Simulation summary

At the r²SCAN on HSE06 geometries level, yttrium on the aluminum site next to zirconium on the aluminum site in sapphire (Al2O3) (charge 0, spin 1/2, about C3 symmetry, nucleus: Al with 6 O at 1.82 to 1.99 Å, 2.91 Å from the atom with the most spin, mean of 3 alike) (remark: the isotropic part lacks core polarization) shows an a_iso(²⁷Al) of 5.55 MHz and a ²⁷Al dipolar hyperfine coupling b (A_∥ = a_iso + 2b) of 0.46 MHz.
According to HSE06, carbon on the nitrogen site next to oxygen on the nitrogen site in wurtzite AlN (P6_3mc, hexagonal) (charge -1, spin 1/2, about Cs symmetry, nucleus: Al with 4 N at 1.87 to 1.90 Å, 3.13 Å from the atom with the most spin, mean of 2 alike) (remark: this charge is never the stable one; the isotropic part lacks core polarization) has an a_iso(²⁷Al) of 28.8 MHz and a ²⁷Al dipolar hyperfine coupling b (A_∥ = a_iso + 2b) of 1.23 MHz.